Computed values

Sc₄ZrN₅(010) surface (space group Immm), 8.9 Å slab
functional: r2SCAN
mean NN distance: 2.191 Å
vertical distance between the film's topmost and bottommost nuclei: 6.752 Å
closest atom–atom distance: 2.107 Å

Zr₂Ga(10-10) surface (space group P6₃/mmc), 12.5 Å slab
functional: r2SCAN
mean NN distance: 2.810 Å
vertical distance between the film's topmost and bottommost nuclei: 11.18 Å
closest atom–atom distance: 2.710 Å

TiCuSn4 (space group P4/mcc), (101) surface, 4.2 Å film
functional: PBEsol
mean NN distance: 2.660 Å
vertical distance between the film's topmost and bottommost nuclei: 2.732 Å
closest atom–atom distance: 2.548 Å

Y₃Rh₂In(110) surface (space group P4/mmm), 4.8 Å slab
functional: r2SCAN
mean NN distance: 2.826 Å
vertical distance between the film's topmost and bottommost nuclei: 2.573 Å
closest atom–atom distance: 2.734 Å

ZnVO₃(001) surface (space group Pnma), 7.5 Å slab
functional: r2SCAN
mean NN distance: 1.862 Å
vertical distance between the film's topmost and bottommost nuclei: 6.744 Å
closest atom–atom distance: 1.669 Å

IrRh₈(001) surface (space group I4/mmm), 7.6 Å slab
functional: r2SCAN
mean NN distance: 2.623 Å
vertical distance between the film's topmost and bottommost nuclei: 5.589 Å
closest atom–atom distance: 2.613 Å

L12 PtNi₃(111) surface (space group Pm-3m), 8.3 Å slab
functional: PBEsol
mean NN distance: 2.504 Å
vertical distance between the film's topmost and bottommost nuclei: 6.255 Å
closest atom–atom distance: 2.487 Å

Ag4Cu5 (space group P-1), (001) surface, 17.5 Å film
functional: r2SCAN
mean NN distance: 2.557 Å
vertical distance between the film's topmost and bottommost nuclei: 16.70 Å
closest atom–atom distance: 2.449 Å

HfZr₂Cu(110) surface (space group P4/mmm), 6.7 Å slab
functional: r2SCAN
mean NN distance: 2.824 Å
vertical distance between the film's topmost and bottommost nuclei: 4.429 Å
closest atom–atom distance: 2.713 Å

UIrSn(10-10) surface (space group P-62m), 12.6 Å slab
functional: PBEsol
mean NN distance: 2.750 Å
vertical distance between the film's topmost and bottommost nuclei: 10.95 Å
closest atom–atom distance: 2.672 Å

Pb₂CdSe₃(10-10) surface (space group P-3m1), 7.3 Å slab
functional: HSE06
mean NN distance: 2.759 Å
vertical distance between the film's topmost and bottommost nuclei: 5.867 Å
closest atom–atom distance: 2.623 Å

Ba₂As(100) surface (space group I4/mmm), 9.8 Å slab
functional: PBEsol
mean NN distance: 3.259 Å
vertical distance between the film's topmost and bottommost nuclei: 9.153 Å
closest atom–atom distance: 3.155 Å

Ru₂Co₃Al₅(110) surface (space group P4/mmm), 8.2 Å slab
functional: r2SCAN
mean NN distance: 2.452 Å
vertical distance between the film's topmost and bottommost nuclei: 6.297 Å
closest atom–atom distance: 2.377 Å

CaLaPd₄Ge₂(11-20) surface (space group P-6m2), 6.5 Å slab
functional: r2SCAN
mean NN distance: 2.613 Å
vertical distance between the film's topmost and bottommost nuclei: 4.578 Å
closest atom–atom distance: 2.484 Å

CsAuTe2Se (space group C2/c), (100) surface, 9.7 Å film
functional: HSE06
mean NN distance: 2.802 Å
vertical distance between the film's topmost and bottommost nuclei: 8.243 Å
closest atom–atom distance: 2.575 Å

GaTaO4 (space group I41md), (100) surface, 9.8 Å film
functional: HSE06
mean NN distance: 1.905 Å
vertical distance between the film's topmost and bottommost nuclei: 9.112 Å
closest atom–atom distance: 1.824 Å

Y₃AsS₂(10-10) surface (space group P-3m1), 3.4 Å slab
functional: r2SCAN
mean NN distance: 2.627 Å
vertical distance between the film's topmost and bottommost nuclei: 3.069 Å
closest atom–atom distance: 2.577 Å

NiCu8 (space group I4/mmm), (001) surface, 5.3 Å film
functional: r2SCAN
mean NN distance: 2.477 Å
vertical distance between the film's topmost and bottommost nuclei: 3.518 Å
closest atom–atom distance: 2.461 Å

NbIr₂(001) surface (space group I4₁/amd), 6.0 Å slab
functional: r2SCAN
mean NN distance: 2.721 Å
vertical distance between the film's topmost and bottommost nuclei: 3.888 Å
closest atom–atom distance: 2.705 Å

Ni₅SnAs₂(001) surface (space group Immm), 5.6 Å slab
functional: r2SCAN
mean NN distance: 2.400 Å
vertical distance between the film's topmost and bottommost nuclei: 4.654 Å
closest atom–atom distance: 2.327 Å

Ti₆GeSi₂(10-10) surface (space group P-62m), 5.9 Å slab
functional: r2SCAN
mean NN distance: 2.589 Å
vertical distance between the film's topmost and bottommost nuclei: 4.392 Å
closest atom–atom distance: 2.564 Å

In₂PAs(010) surface (space group Pmc2₁), 21.9 Å slab
functional: HSE06
mean NN distance: 2.572 Å
vertical distance between the film's topmost and bottommost nuclei: 20.13 Å
closest atom–atom distance: 2.546 Å

Cu2O (space group Pn-3m), (311) surface, 6.4 Å film
functional: r2SCAN
mean NN distance: 1.874 Å
vertical distance between the film's topmost and bottommost nuclei: 4.919 Å
closest atom–atom distance: 1.836 Å

SrLa₄Pt₄, (100)-cut slab, thickness t ≈ 10 Å (ordered-cell indices), Sc substitution at the outermost La sites
functional: PBEsol
mean NN distance: 2.735 Å
vertical height h between the lowest and highest atoms: 8.040 Å
dNN between a substituted site and the rest of the film: 2.553 Å

Cd3S2Te (space group Imm2), (100) surface, 4.3 Å film
functional: HSE06
mean NN distance: 2.514 Å
vertical distance between the film's topmost and bottommost nuclei: 3.346 Å
closest atom–atom distance: 2.462 Å

BeHgS₂(11-20) surface (space group R3m), 3.7 Å slab
functional: HSE06
mean NN distance: 2.126 Å
vertical distance between the film's topmost and bottommost nuclei: 2.532 Å
closest atom–atom distance: 2.006 Å

PdAl₂, (110)-cut slab, approximately 15 Å thick, with Cd on the outermost Al sites
functional: PBEsol
mean NN distance: 2.533 Å
vertical height h between the lowest and highest atoms: 13.14 Å
dNN between a substituted site and the rest of the film: 2.637 Å

ScHfIrCo(110) surface (space group F-43m), 9.0 Å slab
functional: r2SCAN
mean NN distance: 2.681 Å
vertical distance between the film's topmost and bottommost nuclei: 7.060 Å
closest atom–atom distance: 2.611 Å

La₆BiSe₅(010) surface (space group C2/m), 13.0 Å slab
functional: r2SCAN
mean NN distance: 3.012 Å
vertical distance between the film's topmost and bottommost nuclei: 10.99 Å
closest atom–atom distance: 2.917 Å

TiMnSb(010) surface (space group Pnma), 7.6 Å slab
functional: r2SCAN
remark: doubtful
mean NN distance: 2.693 Å
vertical distance between the film's topmost and bottommost nuclei: 6.499 Å
closest atom–atom distance: 2.627 Å

Ti2CSb (space group R-3m), (11-20) surface, 4.8 Å film
functional: r2SCAN
mean NN distance: 2.303 Å
vertical distance between the film's topmost and bottommost nuclei: 3.975 Å
closest atom–atom distance: 2.071 Å

LaAg₂Zn, (11-20)-cut slab, thickness t ≈ 11 Å (ordered-cell indices), Au substitution at the outermost Ag sites
functional: PBEsol
mean NN distance: 2.772 Å
vertical height h between the lowest and highest atoms: 9.070 Å
dNN between a substituted site and the rest of the film: 2.680 Å